r2SCAN+rVV10 predicts that the reaction Hf(Me2amd)* + 3 F* → Hf vacancy + HfF3(Me2amd)(g) (Me2amd = N,N'-dimethylacetamidinate) at a top Hf atom (originally bonded to 6 F; already out on the surface, 6.3 Å from its lattice site) on fluorinated (-111)-oriented slab of monoclinic HfO2 with 18.3 × 10¹⁴ fluorine atoms per cm² (in a rebuilt form of the surface, 1.31 nm² cell) (remark: not checked against measurements; the surface has many rebuilt forms, and lower ones may exist; the surface is metastable, as it has a lower form) has a ΔE_des of the etch product of 2.83 eV.